DFT results

Formula & Space group & System & Method & Result \\
\hline
HfPtPb & - & (110) film, about 11 Å thick, with Ge for the outermost Pb & SOGGA & vacuum work function 4.1 eV \\
V$_{5}$Ni & C2/m & Ta-for-vanadium substitution (site 1 of 3), 1 in 20 & TM & density of states N(E) averaged over approximately E$_{F}$ ± 0.4 eV 1.224 states/eV per atom \\